Calculated properties

cubic Cu (No. 225), [100] tensile test at a constant confining pressure of 8 GPa, other stresses relaxed, stress and strain measured from the hydrostatically compressed state / DFT-r2SCAN (remark: past the first instability in r2SCAN) / distance between the Cu-Cu neighbours that the load stretches most (at 10% tensile strain): 2.578 Å / distance between the Cu-Cu neighbours that the load stretches most (at 12.5% tensile strain): 2.605 Å / distance between the Cu-Cu neighbours that the load stretches most (at 15% tensile strain): 2.633 Å / distance between the Cu-Cu neighbours that the load stretches most (at 17.5% tensile strain): 2.662 Å / distance between the Cu-Cu neighbours that the load stretches most (at 20% tensile strain): 2.692 Å / distance between the Cu-Cu neighbours that the load stretches most (at 22.5% tensile strain): 2.723 Å